According to a mean-field microkinetic model on RPBE//rev-vdW-DF2 (worse than guessing on published processes), thermal ALD of NiAl on Al-terminated NiAl(100) from Ni(dmap)2, then AlI3, then H2 (doses: 10 Pa for 2 s then 100 Pa for 10 s then 100 Pa for 10 s, with 5 s purges, dmap: 1-dimethylamino-2-propoxide) (remark: this model missed its lab check; growth from the precursor alone may be false; the precursor already loosens a ligand as it lands; the model has no sink for the precursor's carbon, so any that stays limits growth; saturation is unsure, as dense layers rebuild the surface; unlimited, CVD-like growth from an endless supply of gas, off the film's composition, with solid C favoured; the precursor alone deposits more if its residues can form a compound) has a net GPC (Al, 300 °C) of 0.0089 atoms/nm² and a net GPC (Ni, 300 °C) of 2200 atoms/nm².

At the level of a mean-field microkinetic model on optB88-vdW//rev-vdW-DF2 (worse than guessing on published processes), thermal ALD of CuAl on Al/Cu-terminated η2-CuAl(001) (axes b < c < a) from Cu(acac)2, then Al(N(CH3)2)3, then H2 (doses: 10 Pa for 2 s then 100 Pa for 10 s then 100 Pa for 10 s, with 5 s purges, acac: acetylacetonate) (remark: this model missed its lab check; growth from the precursor alone may be false; the precursor already loosens a ligand as it lands; the model has no sink for the precursor's carbon, so any that stays limits growth; saturation is unsure, as dense layers rebuild the surface; no growth of CuAl, with solid Al2O3 favoured; that may be false, as this functional puts deposition too far uphill; the co-reactant alone keeps depositing its own metal; not yet steady) shows a net GPC (Al, 200 °C) of 0.00 atoms/nm², a net GPC (Cu, 200 °C) of 0.00 atoms/nm², a net GPC (Al, 400 °C) of 0.013 atoms/nm² and a net GPC (Cu, 400 °C) of 0.029 atoms/nm².

At the level of a mean-field microkinetic model on RPBE//rev-vdW-DF2 (worse than guessing on published processes), thermal ALD of RuAl on Al-terminated RuAl(100) from Ru(acac)2(CO)2, then Al(CH3)3, then H2 (doses: 10 Pa for 2 s then 100 Pa for 10 s then 100 Pa for 10 s, with 5 s purges, acac: acetylacetonate) (remark: this model missed its lab check; the precursor already loosens a ligand as it lands; the model has no sink for the precursor's carbon, so any that stays limits growth; saturation is unsure, as dense layers rebuild the surface; no growth of RuAl, with solid Al2O3 favoured; that may be false, as this functional puts deposition too far uphill; the co-reactant alone keeps depositing its own metal; not yet steady) shows a net GPC (Al, 400 °C) of 0.12 atoms/nm².

At the level of a mean-field microkinetic model on rev-vdW-DF2 (worse than guessing on published processes), thermal ALD of Ni2Al3 on Al-terminated Ni2Al3(10-11) from Ni(dmap)2, then AlH(CH3)2 (doses: 10 Pa for 2 s then 100 Pa for 10 s, with 5 s purges, dmap: 1-dimethylamino-2-propoxide) (remark: this model missed its lab check; growth from the precursor alone may be false; the precursor already loosens a ligand as it lands; the model has no sink for the precursor's carbon, so any that stays limits growth; saturation is unsure, as dense layers rebuild the surface; by-products leave only because the model's crowding weakens their binding; the cycles deposit an excess of the co-reactant's metal, off the film's composition, with solid C favoured; the co-reactant alone keeps depositing its own metal; not yet steady) shows a net GPC (Al, 200 °C) of 37000 atoms/nm² and a net GPC (Ni, 200 °C) of 3.4 atoms/nm².

At the level of a mean-field microkinetic model on RPBE//rev-vdW-DF2 (worse than guessing on published processes), thermal ALD of ZrAl₃ on the Al-terminated ZrAl₃(110) surface of the D0₂₃ structure, with ZrF₄, Al(CH₃)₂Cl and H₂ as first, second and third reactants (doses: 10 Pa for 2 s then 100 Pa for 10 s then 100 Pa for 10 s, with 5 s purges) (remark: this model missed its lab check; saturation is unsure, as dense layers rebuild the surface; no growth of ZrAl3; that may be false, as this functional puts deposition too far uphill) shows a net GPC (Al, 100 °C) of 0.00 atoms/nm² and a net GPC (Zr, 100 °C) of 0.00 atoms/nm².

According to a mean-field microkinetic model on r²SCAN+rVV10//rev-vdW-DF2 (worse than guessing on published processes), thermal ALD of CuAl2 on Al/Cu-terminated θ-CuAl2(101) from Cu(acac)2, then AlI3, then H2 (doses: 10 Pa for 2 s then 100 Pa for 10 s then 100 Pa for 10 s, with 5 s purges, acac: acetylacetonate) (remark: this model missed its lab check; growth from the precursor alone may be false; the precursor already loosens a ligand as it lands; the model has no sink for the precursor's carbon, so any that stays limits growth; saturation is unsure, as dense layers rebuild the surface; no growth of CuAl2, with solid Al2O3 favoured; that may be false, as this functional puts deposition too far uphill) has a net GPC (Al, 100 °C) of 0.00 atoms/nm² and a net GPC (Cu, 100 °C) of 0.00 atoms/nm².

At the level of a mean-field microkinetic model on rev-vdW-DF2 (worse than guessing on published processes), thermal atomic layer deposition of Al₃Ti from sequential pulses of TiCl₄ and AlH₃(N(CH₃)₃) on the Al-terminated Al₃Ti(110) surface (doses: 10 Pa for 2 s then 100 Pa for 10 s, with 5 s purges) (remark: this model missed its lab check; some by-products' volatility is assumed; saturation is unsure, as dense layers rebuild the surface; the cycles deposit an excess of the co-reactant's metal; the co-reactant alone keeps depositing its own metal; not yet steady) shows a net GPC (Al, 400 °C) of 32000 atoms/nm² and a net GPC (Ti, 400 °C) of 0.00 atoms/nm².

At the level of a mean-field microkinetic model on rev-vdW-DF2 (worse than guessing on published processes), thermally activated ALD of CoAl by successive exposure of the mixed aluminum/cobalt-terminated CoAl(110) surface to CoH(PF₃)₄, Al(N(CH₃)₂)3 and H₂ (doses: 10 Pa for 2 s then 100 Pa for 10 s then 100 Pa for 10 s, with 5 s purges) (remark: this model missed its lab check; growth from the precursor alone may be false; no growth of CoAl, with solid AlF3 favoured; that may be false, as this functional puts deposition too far uphill) shows a net GPC (Al, 100 °C) of -0.0087 atoms/nm² and a net GPC (Co, 100 °C) of 0.00 atoms/nm².

At the level of a mean-field microkinetic model on r²SCAN+rVV10//rev-vdW-DF2 (worse than guessing on published processes), thermal ALD of RhAl on Al/Rh-terminated RhAl(110) from RhCp(CO)2, then Al(CH3CH(CH2)CH3)3 (doses: 10 Pa for 2 s then 100 Pa for 10 s, with 5 s purges) (remark: this model missed its lab check; the model has no sink for the precursor's carbon, so any that stays limits growth; no growth of RhAl; that may be false, as this functional puts deposition too far uphill) shows a net GPC (Al, 100 °C) of 0.00 atoms/nm² and a net GPC (Rh, 100 °C) of 0.00 atoms/nm².

At the level of a mean-field microkinetic model on r²SCAN+rVV10//rev-vdW-DF2 (worse than guessing on published processes), thermal ALD of TiAl on Al-terminated γ-TiAl(110) from TiI4, then Al(CH3CH(CH2)CH3)3 (doses: 10 Pa for 2 s then 100 Pa for 10 s, with 5 s purges) (remark: this model missed its lab check; saturation is unsure, as dense layers rebuild the surface; the slab's lower magnetic state isn't used; growth, off the film's composition, with solid TiC favoured; the co-reactant alone keeps depositing its own metal; the outcome rests on a by-product's vapour pressure, which is very unsure) shows a net GPC (Al, 200 °C) of 3.0 atoms/nm² and a net GPC (Ti, 200 °C) of 1.3 atoms/nm².